[r2SCAN + spin-orbit coupling] Sr2MgAs2 (space group Ibam): valence spin splitting = 0.00 meV, valence spin splitting coefficient α = 0.00 eV Å, conduction spin splitting = 0.00 meV, conduction spin splitting coefficient α = 0.00 eV Å
[r2SCAN+U] Ba₂V₃HP₆O₂₂ (space group P1̄): other spins edge below the valence band top = 1.85 eV, other spins edge above the conduction band bottom = 1.28 eV
[r2SCAN+rVV10] LiTl₃O₂ (space group C2/m): calculated least direct gap with spin-orbit coupling = 1.12 eV
[DFT (r2SCAN)] PdAuIn2 (space group P-3m1): nearest neighbours (Pd–Au) = 2.74 Å, nearest neighbours (Pd–In) = 2.76 Å
[hybrid DFT (HSE06)] Cs₃Ca₂InCl₉ (space group P3̄m1): calculated band gap = 1.06 eV
[DFT (r2SCAN)] Cs₃AgSi₄ (space group Pmmn): mean electron effective mass = 0.65 electron masses
[r2SCAN+rVV10] K6CdTe4 (space group P63mc): hole mass (in the ab plane) = 3.2 m_e, hole mass (along c) = 0.49 m_e
[DFT (r2SCAN)] CaIrSn (space group P6̄2m): interband ε2 (3 eV) = 9.9, interband ε2 (5 eV) = 7.0
[r2SCAN+rVV10] La5Sn2Sb2 (space group Cmce): net spin moment (with spin-orbit coupling) = 0.83 μB per formula unit
[DFT (r2SCAN)] YScGeSe (space group R3m): unscreened plasma energy of free electrons = 2.19 eV, least unscreened plasma energy over polarisations = 2.03 eV, lowest plasmon = 16.25 eV, sunlight absorbed by an opaque piece = 59 %, daylight through a 10 nm film = 39 %, width of hyperbolic range = 0.00 eV
[DFT (r2SCAN)] NaCuZrS3 (space group Cmcm): elastic constant (C44) = 1.4 GPa, elastic constant (C55) = 38.0 GPa, elastic constant (C66) = 19.0 GPa
[r2SCAN shifted to the HSE06 gap + spin-orbit coupling] K₃CeAc₃O₈ (space group R3̄m): onset of direct absorption at 1 per μm = 4.41 eV, calculated onset above band gap = 0.47 eV, onset of direct absorption at 10 per μm = 4.96 eV, direct absorption at 589 nm = 0.00 per μm, efficiency of an ideal solar cell 0.5 μm thick by direct absorption = 0.0 %
[DFT (r2SCAN)] Ag₆SbF₁₂ (space group R3̄): field gradient Vzz (Ag) = -5.40 ×10²¹ V/m², field gradient's asymmetry (Ag) = 0.83, field gradient Vzz (Sb) = 0.30 ×10²¹ V/m², field gradient's asymmetry (Sb) = 0.00, quadrupole coupling size (Sb) = 3.92 MHz, highest NQR line (Sb) = 1.18 MHz
[r2SCAN+U] NiSeO4·H2O (space group C2/c): largest spin moment within a sphere = 1.72 μB, best other order less best altermagnet = -3.2 meV per magnetic atom
[DFT (r2SCAN)] LuNbOs₂ (space group P4/mmm): interband ε2 (3 eV) = 26, interband ε2 (5 eV) = 15
[DFT (r2SCAN)] La2Au3Ge (space group Fmmm): mean Bader basin volume (La) = 21.8 Å³, mean Bader basin volume (Au) = 26.1 Å³, mean Bader basin volume (Ge) = 22.9 Å³